1. PdPt₃Cu₂(10-11) surface (P-3m1), terminated by a half-occupied layer of Pt, with PdCu₂ beneath: r²SCAN isotropic part of the surface stress tensor (positive for tension) 1.5 N/m